{"compound": "bare Ru(0001) slab", "system": "surface Ru atom (bonded to 9 Ru, and to O of the adsorbate; level with the adsorbate-free surface's top heavy atom; one of 3 alike) beside the adsorbed product of the step H2O → OH* + H* (H2O dissociates at a bond to H), θ = 0.99 nm⁻²", "method": "PBEsol ΔSCF on r²SCAN+rVV10 geometries", "remark": "the product may have lower forms", "EB(Ru 3d5/2) (EF = 0, calibrated to one experimental line) [eV]": 279.82, "ruthenium 3d5/2 core-electron binding energy shift (ΔCEBE) from the same level in the substrate [eV]": -0.18}
{"compound": "clean RuAl(110) surface", "system": "surface Ru atom (bonded to 6 Al and 4 Ru, and to Si and Cl of the adsorbate; 0.2 Å above the adsorbate-free surface's top heavy atom; one of 2 alike) beside reacted Si2Cl6 (split into Cl3Si2 (on Ru) and 3 × Cl (on Al and Ru)), θ = 1.00 nm⁻²", "method": "PBEsol ΔSCF on r²SCAN+rVV10 geometries", "remark": "its lab check passed, but had no case like this; its calibration, in a metal, may not carry over; other products may be lower", "EB(Ru 3d5/2) (EF = 0, calibrated to one experimental line) [eV]": 279.03}